Computed values

According to r2SCAN+rVV10, ammineite (Cl₂CuH₆N₂) has a bulk modulus divided by modulus of rigidity of 2.05, a v_l of 4.14 km s⁻¹, a speed of sound (transverse waves) of 2.25 km s⁻¹, a mean sound speed of 2.51 km s⁻¹, a Θ_D of 341 K and an amorphous limit of the lattice thermal conductivity of 1.0 W/m·K.